ScHf3N4 (Pm-3m), neutral N vacancy (next to 4 Hf and 2 Sc), 32-atom cell, from the pure elements / DFT (LDA) (remark: doubtful: it includes the strain energy of another functional's geometry) / formation enthalpy: 4.57 eV
Sn₆Cu₅Au (R-3, rhombohedral), (11-20)-oriented surface, 10.8 Å film / DFT-r2SCAN / work function: 4.49 eV
Sc₄SbTe₃ (Pmm2, orthorhombic) / DFT-HSE06 / calculated band gap: 0.00 eV
W₃MoSb₆ (Cm, monoclinic) / DFT-r2SCAN / average distance from Mo to its 8 nearest neighbors: 2.796 Å / average distance from W to its 8 nearest neighbors: 2.804 Å